Simulation summary

Crystal  Space group  System  Functional  Result
Co₃Cu₂Al₈  Cmmm  (110) face, film 6.5 angstroms in thickness  hybrid DFT (HSE06)  work function 4.22 eV
SnGeSi₄  Pm  -  DFT (r2SCAN)  lattice parameter along the a axis 6.928 Å; cell length b 4.001 Å; c-axis length 9.857 Å